Calculated properties

compound & theory & interfacial excess volume per unit area [Å] & smallest distance between two Ru atoms [Å] \\
\hline
($\bar{2}$ $\bar{8}$ 10 5)/($\bar{1}$1 5 6 3) asymmetric grain boundary (24°) in hcp Ru & r²SCAN & 0.26 & 2.31 \\